Relaxed structures from a DFT study of an O vacancy near the interface of orthorhombic HfO2(100) on amorphous SiO2

They can include metastable forms and reference structures, such as a clean host or a free molecule. Learned potentials proposed many of the starting structures, and made any amorphous part.

A reaction's end (HHf50O173Si37, charge +1), relaxed in r2SCAN:
261
Lattice="11.2608 0 0 0.0512 11.2991 0 0 0 25.829" pbc="T T T"
O 11.149 10.23 0.018
O 6.699 1.072 0.128
O 2.857 6.017 0.154
O 4.922 7.647 0.203
O 9.262 1.896 0.295
O 0.325 6.753 0.318
O 7.226 8.837 0.269
O 4.838 4.125 0.43
O 2.437 10.914 0.383
Hf 2.407 1.834 0.935
Hf 9.07 4.103 0.935
Hf 1.077 4.947 0.933
Hf 3.535 9.287 1.069
Hf 11.25 8.575 1.161
Hf 6.802 10.686 1.24
Hf 5.876 2.776 1.345
Hf 4.61 5.876 1.258
Hf 10.424 0.604 1.422
Hf 8.193 7.369 1.389
O 8.755 10.686 1.739
O 4.222 1.574 1.784
O 10.863 3.67 1.834
O 6.547 6.16 1.861
O 1.848 8.402 1.883
O 7.677 3.303 2.411
O 2.02 3.382 2.434
O 5.329 10.041 2.401
O 0.951 1.077 2.453
O 9.901 7.886 2.535
O 8.86 5.571 2.561
O 4.156 7.866 2.628
O 6.469 1.004 2.707
O 3.244 5.548 2.659
O 11.004 10.177 2.655
O 0.732 6.079 2.938
O 7.486 8.59 2.999
O 3.024 10.65 3.025
O 9.771 1.597 3.118
O 5.301 3.937 3.055
Hf 4.601 0.498 3.59
Hf 0.27 2.824 3.594
Hf 7.029 5.072 3.62
Hf 2.424 7.273 3.586
Hf 9.243 9.642 3.685
Hf 5.633 8.539 3.942
Hf 7.921 1.791 3.995
Hf 3.422 4.032 4.002
Hf 10.271 6.259 3.986
Hf 1.265 10.824 3.96
O 3.468 1.928 4.464
O 10.301 4.193 4.512
O 5.8 6.471 4.472
O 1.254 8.724 4.481
O 8.05 11.027 4.5
O 0.507 1.271 5.031
O 7.272 3.535 5.049
O 9.532 8.051 5.026
O 5.041 10.298 5.02
O 2.736 5.784 5.109
O 1.668 3.516 5.217
O 8.434 5.778 5.179
O 3.923 8.032 5.227
O 10.676 10.319 5.22
O 6.141 1.275 5.286
O 4.638 4.221 5.727
O 0.167 6.474 5.717
O 6.903 8.761 5.682
O 2.433 11.011 5.734
O 9.119 1.989 5.758
Hf 4.551 6.302 6.248
Hf 0.098 8.567 6.207
Hf 6.826 10.83 6.241
Hf 2.291 1.773 6.265
Hf 9.077 4.049 6.253
Hf 8.071 7.356 6.542
Hf 10.337 0.604 6.57
Hf 5.835 2.851 6.625
Hf 1.362 5.087 6.643
Hf 3.642 9.612 6.588
O 6.397 6.148 7.092
O 1.925 8.464 7.109
O 8.666 10.725 7.089
O 4.108 1.702 7.178
O 10.889 3.922 7.175
O 0.83 1.113 7.627
O 9.874 7.885 7.589
O 7.617 3.401 7.696
O 3.153 5.612 7.682
O 5.406 10.179 7.658
O 8.752 5.63 7.804
O 4.274 7.916 7.83
O 11.047 10.131 7.756
O 6.497 1.137 7.909
O 1.98 3.353 7.921
O 0.767 6.209 8.348
O 7.504 8.454 8.307
O 9.724 1.69 8.422
O 5.258 3.895 8.427
O 3.068 10.739 8.374
Hf 9.249 9.595 8.73
Hf 2.501 7.385 8.85
Hf 4.73 0.614 8.913
Hf 0.156 2.851 8.941
Hf 6.934 5.175 8.881
Hf 1.225 10.785 9.129
Hf 10.168 6.36 9.151
Hf 7.881 1.932 9.266
Hf 3.422 4.009 9.309
Hf 5.688 8.65 9.264
O 1.199 8.739 9.631
O 8.052 11.079 9.642
O 5.685 6.556 9.659
O 10.267 4.308 9.822
O 3.514 1.923 9.933
O 0.565 1.204 10.182
O 2.736 5.79 10.231
O 9.557 8.116 10.184
O 5.067 10.412 10.283
O 10.598 10.367 10.295
O 7.35 3.635 10.391
O 8.367 5.93 10.365
O 3.851 8.135 10.496
O 6.154 1.404 10.608
O 1.612 3.514 10.605
H 8.393 11.014 10.591
O 6.928 8.908 10.95
O 4.668 4.253 11.039
O 11.26 6.542 10.994
O 2.241 10.832 11.12
Hf 4.468 6.358 11.404
Hf 0.092 8.633 11.384
Hf 2.234 1.584 11.495
Hf 9.048 4.248 11.49
Hf 10.239 0.537 11.643
Hf 6.524 10.88 11.705
Hf 1.261 5.27 11.824
Hf 8.199 7.525 11.792
Hf 5.934 3.016 12.107
O 6.375 6.338 12.138
O 8.473 11.146 12.075
O 1.771 8.214 12.27
Hf 3.312 9.44 12.268
O 10.859 3.975 12.478
O 0.445 1.508 12.709
O 3.025 5.832 12.797
O 9.848 8.201 12.831
O 3.514 1.086 12.938
O 10.92 10.35 12.929
O 8.782 5.8 12.954
O 4.614 7.738 13.115
O 5.105 10.357 13.136
O 6.105 1.223 13.154
O 1.969 3.369 13.241
O 7.489 3.794 13.203
Si 0.371 2.942 13.441
Si 6.094 7.223 13.543
O 7.269 8.285 13.493
O 4.616 3.447 13.598
Si 4.766 0.538 13.82
O 0.822 5.841 13.755
Si 10.295 9.273 13.992
Si 7.827 5.152 14.126
O 2.673 9.888 14.115
Si 2.3 6.146 14.295
Si 3.228 3.561 14.378
O 6.494 6.016 14.594
O 0.305 8.709 14.788
O 11.047 2.775 14.882
O 2.558 7.475 15.145
Si 1.874 8.946 15.142
O 9.155 9.622 15.082
O 2.959 4.942 15.158
O 4.726 0.699 15.435
O 2.851 2.393 15.444
O 8.715 4.985 15.457
O 0.38 0.34 15.937
Si 11.045 1.814 16.185
Si 4.061 1.872 16.382
O 9.488 7.374 16.396
O 5.011 3.195 16.532
O 9.483 1.629 16.552
Si 9.174 8.961 16.588
Si 9.401 5.789 16.702
O 1.8 9.554 16.656
O 10.8 5.046 17.048
Si 0.568 10.499 17.113
O 0.573 2.651 17.316
O 7.46 3.124 17.271
O 10.416 9.702 17.344
O 7.751 9.159 17.383
Si 6.007 3.622 17.737
Si 8.659 2.213 17.813
O 3.626 1.439 17.881
Si 11.061 3.834 18.111
O 6.064 5.194 18.145
O 8.604 5.597 18.076
O 0.848 0.019 18.468
O 8.025 0.979 18.622
O 9.696 3.128 18.672
Si 7.053 8.928 18.862
O 5.544 2.772 19.03
Si 7.32 5.834 18.991
O 5.438 9.066 19.144
Si 4.234 1.88 19.342
O 0.698 4.327 19.329
O 7.306 7.404 19.284
O 1.283 6.909 19.667
Si 8.414 0.119 19.929
O 7.774 9.966 19.868
Si 0.329 10.952 19.937
O 0.529 9.37 20.049
O 10.043 11.288 20.025
O 4.704 0.561 20.12
O 3.283 2.687 20.394
O 7.472 5.08 20.405
Si 1.172 5.447 20.358
O 3.068 8.757 20.4
Si 1.538 8.244 20.553
Si 4.678 8.797 20.576
O 2.635 5.13 20.936
O 1.007 0.476 21.101
O 7.954 0.94 21.215
O 5.086 4.381 21.183
O 5.173 7.436 21.309
Si 3.576 3.934 21.425
O 0.169 5.526 21.631
Si 4.694 0.19 21.701
Si 6.585 4.642 21.68
O 5.088 9.922 21.675
O 1.061 7.944 22.08
O 7.224 3.292 22.27
O 3.269 0.43 22.361
Si 7.231 1.695 22.405
Si 1.699 0.677 22.529
O 5.74 1.093 22.539
O 6.491 5.792 22.821
Si 0.437 6.62 22.799
Si 5.447 7.033 22.857
O 3.402 3.694 23.026
O 1.414 2.154 23.13
O 4.066 6.7 23.619
O 1.226 10.898 23.635
O 10.336 6.757 23.652
O 6.155 8.236 23.711
O 8.096 1.406 23.751
O 1.592 6.2 23.836
Si 2.535 2.855 24.109
Si 2.8 6.952 24.628
O 3.329 1.738 24.948
O 2.622 8.479 25.14
Si 7.899 1.915 25.242
Si 10.131 6.422 25.236
Si 5.858 8.683 25.213
Si 1.139 11.07 25.22
O 1.883 3.572 25.474
O 10.628 4.768 25.49
O 7.404 3.414 25.608
O 5.186 10.105 25.611
O 0.585 1.238 25.755
O 8.589 5.875 25.79
O 9.632 7.972 25.825

A reaction's end (HHf50O173Si37, charge +1), relaxed in HSE06:
261
Lattice="11.2608 0 0 0.0512 11.2991 0 0 0 25.829" pbc="T T T"
O 9.642 7.972 0.01
O 11.162 10.225 0.042
O 6.712 1.079 0.151
O 2.868 6.012 0.156
O 4.935 7.647 0.211
O 9.269 1.908 0.296
O 0.333 6.761 0.327
O 7.235 8.843 0.264
O 4.864 4.144 0.431
O 2.445 10.917 0.385
Hf 2.402 1.833 0.936
Hf 9.075 4.112 0.945
Hf 1.086 4.953 0.938
Hf 3.544 9.284 1.062
Hf 11.249 8.571 1.184
Hf 6.803 10.683 1.249
Hf 4.615 5.879 1.274
Hf 10.421 0.607 1.427
Hf 5.881 2.789 1.352
Hf 8.193 7.378 1.396
O 4.222 1.601 1.789
O 10.865 3.702 1.848
O 8.754 10.705 1.756
O 6.547 6.189 1.882
O 1.85 8.431 1.896
O 7.671 3.321 2.419
O 2.015 3.391 2.434
O 5.313 10.056 2.395
O 0.939 1.091 2.451
O 8.853 5.59 2.577
O 4.152 7.879 2.634
O 9.886 7.902 2.552
O 6.466 1.012 2.725
O 3.22 5.568 2.656
O 10.993 10.188 2.674
O 5.295 3.986 3.043
O 0.724 6.119 2.95
O 7.48 8.637 2.988
O 3.015 10.685 3.032
O 9.769 1.621 3.114
Hf 4.589 0.509 3.587
Hf 0.262 2.834 3.598
Hf 7.03 5.09 3.631
Hf 2.413 7.296 3.595
Hf 9.237 9.654 3.697
Hf 5.631 8.554 3.943
Hf 7.923 1.803 4.007
Hf 3.418 4.055 3.997
Hf 10.267 6.274 4.004
Hf 1.259 10.833 3.97
O 3.493 1.963 4.471
O 10.305 4.219 4.523
O 5.809 6.5 4.487
O 1.251 8.749 4.506
O 8.078 11.052 4.537
O 0.512 1.282 5.023
O 7.278 3.55 5.043
O 9.535 8.071 5.045
O 5.052 10.312 5.01
O 2.745 5.804 5.11
O 1.671 3.535 5.21
O 8.437 5.801 5.204
O 3.928 8.052 5.234
O 6.164 1.287 5.314
O 10.671 10.337 5.257
O 4.654 4.254 5.719
O 0.172 6.508 5.727
O 6.926 8.786 5.677
O 2.451 11.044 5.723
O 9.133 2.019 5.763
Hf 4.559 6.325 6.249
Hf 0.076 8.59 6.245
Hf 6.828 10.832 6.248
Hf 2.291 1.79 6.253
Hf 9.076 4.065 6.265
Hf 10.324 0.621 6.594
Hf 5.82 2.87 6.619
Hf 1.366 5.112 6.636
Hf 8.087 7.39 6.572
Hf 3.635 9.634 6.585
O 6.401 6.195 7.118
O 1.915 8.514 7.129
O 4.107 1.738 7.182
O 10.898 3.971 7.176
O 8.629 10.814 7.194
O 0.82 1.139 7.597
O 9.861 7.924 7.627
O 5.385 10.207 7.633
O 7.592 3.422 7.675
O 3.155 5.637 7.68
O 8.742 5.652 7.827
O 4.274 7.945 7.832
O 10.989 10.171 7.81
O 6.482 1.148 7.947
O 1.994 3.378 7.905
O 0.777 6.229 8.345
O 7.503 8.543 8.315
O 9.731 1.776 8.447
O 5.256 3.925 8.426
O 3.062 10.773 8.367
Hf 2.511 7.397 8.848
Hf 4.689 0.63 8.924
Hf 0.193 2.876 8.916
Hf 6.916 5.188 8.879
Hf 9.193 9.689 8.86
Hf 10.18 6.377 9.147
Hf 1.214 10.775 9.138
Hf 7.855 1.902 9.235
Hf 3.421 4.023 9.317
Hf 5.684 8.685 9.261
O 1.223 8.721 9.644
O 5.704 6.591 9.673
O 10.261 4.293 9.844
O 3.513 1.95 9.977
O 8.345 11.296 9.982
O 0.573 1.209 10.114
O 2.738 5.809 10.238
O 9.577 8.111 10.196
O 5.162 10.448 10.23
O 10.68 10.291 10.345
O 7.397 3.631 10.393
O 8.373 5.957 10.382
O 3.889 8.174 10.499
O 6.182 1.466 10.6
O 1.605 3.523 10.592
O 7.039 8.992 10.913
O 4.687 4.304 11.012
O 11.258 6.511 11.002
O 2.254 10.823 11.093
H 9.195 2.234 11.186
Hf 4.455 6.391 11.41
Hf 0.138 8.591 11.41
Hf 2.159 1.552 11.492
Hf 9.01 4.347 11.498
Hf 10.007 0.38 11.636
Hf 6.717 10.969 11.653
Hf 1.253 5.239 11.829
Hf 8.198 7.568 11.8
Hf 5.892 3.05 12.095
O 6.377 6.372 12.129
O 1.834 8.201 12.264
Hf 3.348 9.475 12.277
O 10.798 3.97 12.491
O 0.269 1.495 12.588
O 8.447 11.237 12.567
O 3.026 5.788 12.801
O 9.857 8.183 12.844
O 3.453 1.006 12.931
O 10.945 10.301 12.896
O 8.773 5.828 12.965
O 5.173 10.374 13.036
O 6.06 1.282 13.107
O 4.61 7.733 13.125
O 1.887 3.279 13.234
O 7.485 3.821 13.168
Si 0.276 2.875 13.408
O 4.527 3.421 13.544
Si 6.093 7.236 13.541
O 7.268 8.29 13.498
O 0.816 5.829 13.737
Si 4.766 0.516 13.756
Si 10.315 9.261 13.994
Si 7.812 5.165 14.123
O 2.728 9.848 14.139
Si 2.29 6.109 14.289
Si 3.16 3.501 14.36
O 6.477 6.015 14.579
O 0.337 8.702 14.772
O 10.993 2.681 14.859
O 2.892 4.876 15.148
Si 1.903 8.91 15.145
O 9.189 9.595 15.098
O 2.56 7.426 15.15
O 4.743 0.671 15.377
O 2.841 2.334 15.435
O 8.691 4.983 15.45
O 0.377 0.295 15.958
Si 11.015 1.758 16.189
Si 4.078 1.824 16.341
O 9.491 7.349 16.404
O 5.015 3.155 16.49
O 9.464 1.558 16.579
Si 9.194 8.935 16.6
Si 9.389 5.769 16.702
O 1.819 9.515 16.659
O 10.779 5.011 17.034
Si 0.588 10.454 17.125
O 0.539 2.623 17.3
O 7.451 3.083 17.252
O 7.772 9.143 17.394
O 10.444 9.651 17.359
Si 5.998 3.594 17.7
O 3.655 1.392 17.845
Si 8.637 2.174 17.819
Si 11.033 3.804 18.101
O 6.06 5.166 18.101
O 8.594 5.572 18.072
O 0.927 11.27 18.48
O 7.99 0.969 18.658
O 9.671 3.1 18.661
Si 7.053 8.908 18.861
O 5.523 2.768 18.999
Si 7.298 5.808 18.969
O 5.44 9.054 19.146
Si 4.229 1.859 19.309
O 0.65 4.305 19.328
O 7.282 7.376 19.26
O 1.247 6.879 19.662
Si 8.411 0.09 19.941
O 7.774 9.937 19.876
Si 0.324 10.92 19.939
O 10.041 11.264 19.983
O 4.704 0.558 20.11
O 0.517 9.341 20.064
O 3.269 2.667 20.35
O 7.433 5.058 20.384
Si 1.144 5.419 20.352
O 3.059 8.705 20.366
Si 1.527 8.21 20.543
Si 4.663 8.778 20.565
O 2.616 5.097 20.897
O 0.973 0.443 21.12
O 5.062 4.347 21.188
O 7.987 0.889 21.252
O 5.171 7.433 21.315
Si 3.548 3.901 21.396
O 0.171 5.502 21.648
Si 4.676 0.184 21.688
Si 6.563 4.615 21.666
O 5.033 9.911 21.665
O 1.068 7.916 22.072
O 7.211 3.263 22.238
O 3.253 0.455 22.341
Si 7.231 1.669 22.404
Si 1.681 0.66 22.536
O 5.744 1.058 22.523
O 6.48 5.77 22.802
Si 0.443 6.605 22.806
Si 5.45 7.021 22.856
O 3.349 3.664 22.993
O 1.373 2.128 23.144
O 4.076 6.695 23.627
O 1.239 10.877 23.649
O 10.347 6.755 23.663
O 6.164 8.216 23.715
O 8.08 1.411 23.764
O 1.6 6.205 23.845
Si 2.501 2.842 24.102
Si 2.812 6.948 24.634
O 3.308 1.74 24.944
O 2.643 8.471 25.149
Si 10.141 6.427 25.248
Si 5.868 8.677 25.213
Si 1.144 11.064 25.23
Si 7.902 1.923 25.253
O 1.869 3.568 25.473
O 10.631 4.78 25.504
O 7.411 3.418 25.62
O 5.199 10.098 25.61
O 0.585 1.228 25.759
O 8.599 5.884 25.806

A reaction's end (HHf50O173Si37, charge +1), relaxed in HSE06:
261
Lattice="11.2608 0 0 0.0512 11.2991 0 0 0 25.829" pbc="T T T"
O 9.643 7.968 0
O 11.163 10.228 0.032
O 6.714 1.08 0.15
O 2.866 6.013 0.158
O 4.936 7.651 0.208
O 9.271 1.907 0.296
O 0.332 6.754 0.321
O 7.238 8.841 0.262
O 4.863 4.139 0.447
O 2.447 10.918 0.375
Hf 2.413 1.831 0.928
Hf 9.078 4.109 0.945
Hf 1.085 4.946 0.929
Hf 3.547 9.289 1.064
Hf 11.256 8.569 1.167
Hf 6.811 10.683 1.242
Hf 4.619 5.886 1.267
Hf 10.43 0.607 1.42
Hf 5.89 2.787 1.361
Hf 8.198 7.371 1.39
O 4.234 1.591 1.781
O 10.869 3.695 1.844
O 8.76 10.699 1.75
O 6.553 6.178 1.88
O 1.853 8.429 1.897
O 0.952 1.086 2.433
O 7.684 3.318 2.43
O 2.024 3.391 2.429
O 5.333 10.052 2.397
O 9.897 7.895 2.539
O 8.86 5.586 2.573
O 4.159 7.88 2.629
O 6.482 1.01 2.728
O 3.252 5.56 2.668
O 11 10.182 2.658
O 0.738 6.106 2.945
O 7.489 8.625 2.987
O 3.037 10.672 3.006
O 9.778 1.616 3.116
O 5.314 3.955 3.066
Hf 4.608 0.506 3.583
Hf 0.274 2.834 3.588
Hf 7.035 5.087 3.636
Hf 2.425 7.282 3.589
Hf 9.238 9.646 3.679
Hf 5.638 8.55 3.945
Hf 1.284 10.812 3.937
Hf 7.934 1.806 4.017
Hf 3.435 4.043 4.006
Hf 10.275 6.271 3.995
O 3.492 1.95 4.457
O 10.318 4.217 4.527
O 5.814 6.495 4.482
O 1.267 8.732 4.501
O 8.108 11.059 4.543
O 0.525 1.259 4.979
O 9.543 8.067 5.037
O 5.056 10.313 5.007
O 7.296 3.554 5.071
O 2.748 5.795 5.114
O 1.676 3.522 5.216
O 8.444 5.806 5.193
O 3.937 8.043 5.231
O 10.695 10.308 5.22
O 6.18 1.291 5.315
O 4.665 4.245 5.73
O 0.172 6.5 5.729
O 6.932 8.793 5.671
O 2.453 11.032 5.704
O 9.154 2.025 5.787
Hf 2.299 1.776 6.246
Hf 0.087 8.573 6.24
Hf 9.084 4.084 6.271
Hf 4.564 6.318 6.256
Hf 6.833 10.841 6.263
Hf 10.356 0.581 6.489
Hf 5.85 2.866 6.645
Hf 1.376 5.11 6.637
Hf 8.095 7.397 6.566
Hf 3.642 9.626 6.577
O 6.408 6.203 7.11
O 1.914 8.516 7.13
O 4.112 1.746 7.168
O 10.898 3.946 7.193
O 8.644 10.803 7.173
O 0.789 1.17 7.547
O 9.865 7.942 7.631
O 5.383 10.2 7.629
O 7.645 3.41 7.735
O 3.157 5.648 7.682
O 8.758 5.671 7.809
O 4.264 7.947 7.835
O 10.989 10.191 7.789
O 2.022 3.397 7.911
O 6.473 1.144 7.956
O 0.772 6.219 8.344
O 7.499 8.54 8.313
O 3.056 10.789 8.337
O 5.277 3.928 8.431
O 9.733 1.699 8.467
Hf 4.68 0.635 8.912
Hf 0.278 2.959 8.949
Hf 6.939 5.221 8.89
Hf 2.501 7.4 8.859
Hf 9.182 9.688 8.85
H 10.035 1.028 9.091
Hf 1.222 10.77 9.119
Hf 10.175 6.402 9.17
Hf 3.456 4.035 9.34
Hf 5.676 8.681 9.267
Hf 7.746 1.975 9.391
O 1.194 8.737 9.634
O 5.684 6.588 9.675
O 10.263 4.319 9.833
O 8.273 0.013 9.986
O 0.614 1.239 10.031
O 3.499 1.958 9.962
O 2.734 5.82 10.241
O 9.569 8.147 10.211
O 5.142 10.449 10.221
O 10.65 10.379 10.328
O 7.293 3.715 10.428
O 8.379 5.963 10.365
O 3.87 8.18 10.501
O 6.123 1.474 10.602
O 1.598 3.55 10.583
O 7.009 8.974 10.914
O 4.651 4.302 11.047
O 11.264 6.556 10.996
O 2.234 10.82 11.079
Hf 4.442 6.397 11.423
Hf 0.111 8.662 11.415
Hf 2.144 1.543 11.482
Hf 9.021 4.273 11.495
Hf 9.861 0.427 11.664
Hf 6.671 10.942 11.662
Hf 1.231 5.278 11.843
Hf 8.201 7.549 11.813
Hf 5.89 3.068 12.149
O 6.359 6.371 12.138
O 1.804 8.22 12.262
Hf 3.322 9.475 12.288
O 0.257 1.49 12.537
O 10.815 3.991 12.482
O 8.385 11.115 12.608
O 3.01 5.804 12.817
O 3.431 0.993 12.926
O 9.859 8.178 12.852
O 10.922 10.315 12.899
O 8.75 5.806 12.96
O 5.149 10.368 13.046
O 6.036 1.273 13.107
O 4.597 7.746 13.128
O 1.877 3.27 13.231
O 7.44 3.824 13.238
Si 0.263 2.858 13.375
Si 6.081 7.245 13.545
O 7.261 8.293 13.492
O 4.507 3.418 13.575
O 0.798 5.853 13.747
Si 4.742 0.515 13.761
Si 10.303 9.271 13.997
Si 7.796 5.177 14.139
O 2.714 9.85 14.151
Si 2.273 6.117 14.305
Si 3.129 3.498 14.372
O 6.465 6.042 14.598
O 10.971 2.657 14.824
O 0.322 8.715 14.785
O 9.175 9.597 15.103
O 2.857 4.873 15.159
O 2.548 7.433 15.166
Si 1.887 8.916 15.16
O 4.723 0.672 15.381
O 2.821 2.333 15.449
O 8.68 5.005 15.466
O 0.368 0.295 15.951
Si 11.004 1.758 16.167
Si 4.065 1.826 16.349
O 9.488 7.361 16.425
O 5.004 3.155 16.501
O 9.455 1.559 16.567
Si 9.182 8.946 16.605
Si 9.386 5.78 16.713
O 1.806 9.52 16.673
O 10.778 5.023 17.035
Si 0.574 10.464 17.126
O 0.531 2.633 17.269
O 7.446 3.08 17.254
O 7.759 9.151 17.397
O 10.427 9.668 17.367
Si 5.994 3.591 17.705
Si 8.636 2.172 17.813
O 3.649 1.389 17.853
Si 11.033 3.806 18.088
O 6.061 5.163 18.109
O 8.598 5.574 18.088
O 0.906 11.29 18.477
O 7.998 0.964 18.655
O 9.675 3.097 18.651
Si 7.045 8.91 18.863
O 5.524 2.764 19.005
Si 7.298 5.809 18.976
O 5.432 9.054 19.148
Si 4.23 1.855 19.314
O 0.655 4.296 19.317
O 7.274 7.378 19.263
O 1.24 6.875 19.654
Si 8.407 0.089 19.943
O 7.762 9.939 19.881
Si 0.319 10.922 19.937
O 0.523 9.344 20.049
O 10.034 11.253 20.009
O 4.706 0.555 20.115
Si 1.143 5.413 20.341
O 3.269 2.663 20.354
O 7.434 5.063 20.394
O 3.055 8.696 20.368
Si 1.522 8.206 20.535
Si 4.658 8.775 20.567
O 2.617 5.098 20.888
O 0.978 0.444 21.113
O 7.978 0.898 21.247
O 5.061 4.351 21.186
O 5.169 7.43 21.316
Si 3.548 3.904 21.392
O 0.174 5.492 21.642
Si 4.676 0.18 21.691
Si 6.56 4.618 21.67
O 5.026 9.906 21.67
O 1.055 7.913 22.063
O 7.203 3.264 22.247
O 3.254 0.456 22.344
Si 7.227 1.67 22.406
Si 1.681 0.661 22.529
O 5.743 1.052 22.531
O 6.474 5.769 22.81
Si 0.441 6.598 22.797
Si 5.448 7.022 22.857
O 3.347 3.67 22.99
O 1.373 2.128 23.138
O 4.073 6.7 23.631
O 1.238 10.876 23.641
O 10.345 6.743 23.656
O 6.165 8.219 23.712
O 8.082 1.413 23.763
O 1.599 6.207 23.84
Si 2.503 2.842 24.095
Si 2.807 6.95 24.634
O 3.312 1.741 24.934
Si 10.141 6.421 25.241
O 2.635 8.472 25.153
Si 5.87 8.679 25.21
Si 1.146 11.066 25.221
Si 7.904 1.923 25.252
O 1.873 3.567 25.466
O 10.631 4.773 25.501
O 7.412 3.417 25.627
O 5.202 10.1 25.61
O 0.588 1.23 25.75
O 8.6 5.879 25.802
